DD-PBE0 on HSE06 geometries predicts that the beryllium–vacancy pair (Be_{C}–V_{C}) in C (Fd-3m) (charge -2, spin 1, about C3v symmetry, nucleus: Be with 3 C at 1.73 Å, part of the defect, 2.32 Å from the atom with the most spin) has an isotropic ⁹Be HFCC a_iso of 5.49 MHz, an axial component b of the beryllium-9 hyperfine tensor (A∥ = A_iso + 2b) of -0.23 MHz, an e²qQ/h (⁹Be) of 1.17 MHz and a local spin population from Voronoi analysis of -0.012 electrons.